First-principles data

Compound & Symmetry & System & Theory & Remark & Result \\
\hline
monoclinic HfWO$_{4}$ & P2$_{1}$ & +1.2% [100] uniaxial strain & r²SCAN & - & energy relative to the unstrained cell 1.183 meV/atom; uniaxial stress, positive in tension 3.213 GPa \\
monoclinic ordered PbS$_{0.5}$Se$_{0.5}$ & P2$_{1}$/m & +1.2% [001] uniaxial strain & GGA-PBE & doubtful & mean electron mass 0.15 electron masses \\
Ga2Ru & P4/mmm & - & GGA-PBEsol & without LO-TO splitting & top optical phonon 283 cm⁻¹ \\
rhombohedral ordered Mg$_{0.375}$Zn$_{0.625}$Se$_{0.25}$Te$_{0.75}$ & R3m & - & LDA & - & hole mass (harmonic mean over directions) 0.291 m_e \\